First-principles data

Within transition-state theory on ωB97M-V//r²SCAN+rVV10, tris(acetylacetonato)iridium adsorbed on a full inhibitor layer of (dimethylamino)trimethylsilane (bound by SiMe3(NMe2) + H* → SiC3H9* + C2H7N; 2.8 per nm²), less one molecule per cell, on amorphous SiO2 surface bearing 4.1 OH groups per nm² (1.45 nm² supercell) (remark: not checked against measurements; one patch of a glass that a learned potential made; the slab has a lower form; with estimated vibrations) is found to have a Arrhenius activation energy of molecular desorption (250 °C) of 0.81 eV, a log10 of the rate constant of molecular desorption in s⁻¹ (150 °C) of 9.2, a log10 of the rate constant of molecular desorption in s⁻¹ (250 °C) of 11.0 and a log10 of the rate constant of molecular desorption in s⁻¹ (350 °C) of 12.3.